Simulation summary

## InGaZnO4 in a low-density amorphous state at 5.53 g/cm³, O atom (bonded to 1 In, 1 Ga and 1 Zn; 3.49 Å from the defect) at an O vacancy (charge 0; the missing O was bonded to 2 In and 1 Ga; nearest metals In at 1.9 Å, In at 2.0 Å, Ga at 2.9 Å, Zn at 3.9 Å and Zn at 4.0 Å)
r²SCAN results
remark: such values missed their lab check; a learned potential made the glass
quadrupole coupling C_Q of ¹⁷O: 5.29 MHz
field-gradient asymmetry η: 0.41